Computed values

| Formula | Symmetry | System | Theory | Remark | Result |
|---|---|---|---|---|---|
| tetragonal Sc6MgIn(001) surface | P4/mmm, No. 123 | ScMg-terminated, with 2 Sc beneath | r²SCAN | - | workfunction 3.22 eV |
| monoclinic Mg3TeSe2 | Cc, No. 9 | paired Mg-on-Te and Te-on-Mg antisites, charge: 0 | r2SCAN+rVV10 | ends as another defect, in which an exchanged atom lies far from the site that it was given | formation energy of a pair of neighbouring anti-site defects 6.43 eV |
| α-silver gallium oxide | R-3m, No. 166 | silicon-on-gallium substitution, in equilibrium with the competing phases the host would decompose into | r2SCAN with HSE06 band edges | further charges may be stable | formation energy in the +1 charge state with the Fermi level at the valence band maximum -0.12 eV; formation energy in the 0 charge state with the Fermi level at the valence band maximum 1.85 eV |
| alpha-quartz silica | - | boron-on-silicon substitution paired with an interstitial fluorine atom | HSE06 | B_Si–F_i(-2) is lower with its parts further apart; B_Si–F_i can rearrange into a lower defect; F_i can rearrange into a lower defect | association energy (Fermi level at the conduction band minimum, positive = bound) -1.48 eV |
| tetragonal Ba3IrO7(001) surface | P4/mbm, No. 127 | terminated by 2 O, with BaIrO2 beneath | r²SCAN | - | workfunction 6.21 eV |
| rhombohedral Ba2RhGe | R3m, No. 160 | - | r2SCAN+rVV10 | - | area-normalized exfoliation energy 34.9 meV Å⁻²; energy per atom required to isolate a layer from the bulk 144 meV per atom; N(EF) of the monolayer 0.81 per eV per atom; Φ_monolayer 2.63 eV; net magnetisation M of the isolated layer 0.60 μB per formula unit |
| orthorhombic Mn2FeGe3(010) surface | Cmmm, No. 65 | Ge-terminated, with 2 Mn beneath and, on the other side, FeGe-terminated, with Ge beneath | r²SCAN | - | average surface energy of the two slab faces 1.43 J/m^2; directionally averaged mean tensile surface stress f 0.0 N/m |
| NdGa3(BO3)4 | R32 | Ga on Nd's site | r2SCAN with HSE06 band edges | further charges may be stable; 4f levels left out | transition level (0/2-) above Ev 4.44 eV; transition level (0/2-) below Ec 2.20 eV |
| high-temperature monoclinic bismuth phosphate | - | interstitial oxygen | DD-RSH-CAM | - | donor level (+/0) above Ev 1.83 eV; donor level (+/0) below Ec 4.74 eV; transition level (0/2-) above Ev 3.47 eV; transition level (0/2-) below Ec 3.09 eV |
| wurtzite AlN | P63mc | P on Al's site, in the growth that favours it most | r2SCAN with HSE06 band edges | - | formation energy with the Fermi level at midgap 1.20 eV |
| tetragonal ZnCN2 (zinc cyanamide) | I-42d, No. 122 | (310) slab, Zn-terminated, with N, half a plane of C2N4, C, Zn, N and Zn beneath, from the bulk band edges | r²SCAN | - | electron affinity (EA) 2.24 eV |
| zinc-blende gallium phosphide | - | sulfur-on-phosphorus substitution paired with a sulfur-on-phosphorus substitution | r²SCAN | the host may rearrange around S_P–S_P(0) | transition level (2+/0) above Ev 1.36 eV |
| triclinic Gd5Y11O24(001) surface | P1, No. 1 | YO2-terminated, with Y2O2 beneath, from the bulk band edges | HSE06 | - | E_vac − E_VBM 5.90 eV |
| hexagonal AgAlO2 (silver aluminate) | P6_3/mmc, No. 194 | titanium-on-aluminum substitution | HSE06 | further charges may be stable | donor level (+/0) above Ev 2.35 eV; donor level (+/0) below Ec 0.49 eV |
| rhombohedral SrLaSbTe | R3m, No. 160 | tellurium antisite on the antimony site, growth conditions giving the lowest defect formation energy | r2SCAN+rVV10 with HSE06 band edges | - | formation energy in the +1 charge state with the Fermi level at the valence band maximum -0.83 eV; formation energy in the 0 charge state with the Fermi level at the valence band maximum 0.06 eV |
| monoclinic C34H28CaN2O8P2 | C2, No. 5 | - | r2SCAN+rVV10 | - | out-of-plane distance between a layer's outermost nuclei 10.06 Å; basal spacing of the crystal 11.01 Å; shortest distance between atoms in adjacent layers 2.51 Å |
| β-brass (CuZn) | - | (111) slab, terminated by half a plane of Zn, with Cu beneath | r²SCAN | - | mean of the two principal surface stresses (tension positive) 1.3 N/m |
| tetragonal Ag2TiF6 (silver hexafluorotitanate) | P4_2/mnm, No. 136 | interstitial fluorine | r2SCAN with HSE06 band edges | further charges may be stable; Its formation energy is below zero at every Fermi level, so either the crystal takes up this defect in bulk, or a competing phase that would limit it isn't listed | acceptor level (0/-) above Ev 1.64 eV; acceptor level (0/-) below Ec 2.58 eV |
| tetragonal Ga4SnSb2Se | I-42m, No. 121 | selenium vacancy | DD-RSH-CAM | - | transition level (0/2-) above Ev 0.50 eV; transition level (0/2-) below Ec 0.24 eV |
| wurtzite gallium nitride | - | cadmium-on-gallium substitution paired with a lithium-on-gallium substitution | r²SCAN | - | metastable double acceptor level (-/2-) above Ev 0.64 eV |
| orthorhombic Ti6Ge5 | Ibam, No. 72 | neutral germanium vacancy, 4a site (0, 0, 0.25), Ge-rich conditions | r²SCAN | - | formation energy 2.28 eV |
| alpha-cadmium diphosphide | - | interstitial hydrogen atom | r2SCAN with HSE06 band edges | - | ZPL of the conduction-band-to-defect transition (initial charge state 0) 1.16 eV; reorganization energy for electron capture by the q = 0 defect 0.28 eV; average phonon energy ⟨ħω⟩ for electron trapping at a defect of charge 0 73 meV; classical ΔEb for nonradiative electron capture at charge 0 0.70 eV; luminescence peak if a centre of charge 0 captures an electron radiatively 0.89 eV; full width at half maximum of the emission band at room temperature for electron capture at charge 0 0.36 eV |
| Na8Ga2O7 | P21/c | Ga vacancy, site 4e at 0.19 0.72 0.15, in the growth that favours it most | r2SCAN with HSE06 band edges | further charges may be stable | formation energy in the -3 charge state with the Fermi level at the valence band maximum 10.51 eV |
| rock-salt mercury selenide(210) surface | Fm-3m, No. 225 | terminated by half a plane of HgSe, with HgSe beneath | r²SCAN | - | workfunction 5.11 eV |
| Ba3Mg2As4 | C2/m | (010) surface, ending in Ba3Mg2As4 over Ba3Mg2As4 | r2SCAN+rVV10 | - | surface energy per unit area 0.92 J/m^2 |
| double perovskite Sr2MgReO6(101) surface | - | terminated by half a plane of Mg, with O beneath | r²SCAN | - | surface energy per unit area 1.28 J/m^2 |
| triclinic C7H6CuMo2N4O7(102) surface | P-1, No. 2 | O-terminated, with O and OH beneath | r2SCAN+rVV10 | - | out-of-plane displacement of outer oxygen atoms (positive away from the slab centre) 0.06 Å |
| trigonal AgAsSeO6(10-10) surface | P312, No. 149 | AgO2-terminated, with As beneath | r²SCAN | - | workfunction 7.54 eV |
| diamond cubic silicon | Fd-3m, No. 227 | tin substitutional paired with an interstitial chromium atom | HSE06 | - | association energy ((Sn_Si-Cr_i)⁺ formed from Sn_Si⁰ + Cr_i⁺, positive = bound) 0.05 eV |
| M-LiTa3O8 | - | tungsten-on-tantalum substitution, on the 4e position, fractional coordinates 0, 0.67, 0.25 | HSE06 | - | 0–0 transition energy for hole capture starting from charge state 0 3.60 eV; lattice relaxation energy for hole capture by the 0 charge state 0.88 eV; average phonon energy for hole capture in charge state 0 99 meV; lower bound on the Huang–Rhys factor S for hole capture in charge state 0 8.9; classical barrier for nonradiative hole capture in charge state 0 2.09 eV; PL peak position for radiative hole capture by the 0 charge state 2.72 eV |
| stannite Cu2HgGeTe4 | I-42m, No. 121 | - | r2SCAN+rVV10 | - | DOS at the Fermi level (SOC included) 0.03 per eV per atom |
| In2Te3 | I41md | In vacancy | r2SCAN+rVV10 with HSE06 band edges | further charges may be stable | ZPL of the conduction-band-to-defect transition (initial charge state +1) 1.18 eV; reorganization energy for electron capture by the q = +1 defect 0.84 eV; average phonon energy ⟨ħω⟩ for electron trapping at a defect of charge +1 14 meV; lower-bound Huang-Rhys factor for capture of an electron by the defect with charge +1 58.0; classical ΔEb for nonradiative electron capture at charge +1 0.03 eV |